Simulation summary

Crystal & Case & Theory & Remark & Isotropic ⁶⁹Ga hyperfine coupling [MHz] & Principal ⁶⁹Ga hyperfine value (smallest in size) [MHz] & Principal ⁶⁹Ga hyperfine value (middle in size) [MHz] & Principal ⁶⁹Ga hyperfine value (largest in size) [MHz] \\
\hline
amorphous InGaZnO4 of low density (4.75 g/cm³) & Ga atom (neighbours O at 1.83, 1.84, 1.89 and 1.92 Å; nearest metal In at 3.09 Å; 4.25 Å from the defect) at an O vacancy with one H 4.1 Å away (charge 0; as H on metal; the missing O was bonded to 1 In and 2 Ga; the metals nearest to the vacant site are In at 1.7 Å, Ga at 2.3 Å, Zn at 2.3 Å, Zn at 3.8 Å and Ga at 3.8 Å) & LAK on r2SCAN geometries & not checked against measurements; a learned potential made the glass; the isotropic part lacks core polarization; this form is never the stable one in HSE06 & 45.1 & 42.1 & 42.4 & 50.8 \\